First-principles data

compound & symmetry & functional & remark & energy relative to the composition-weighted average of In$_4$As$_3$Sb and In$_4$N$_3$Sb in their Pmm2 forms [meV/atom] \\
\hline
In4As2NSb & Pm & LDA & doubtful: the cell and its end members may not have kept one structure & 68.86 \\
In$_4$AsN$_2$Sb & Pmm2 & LDA & doubtful: the cell and its end members may not have kept one structure & 132.8 \\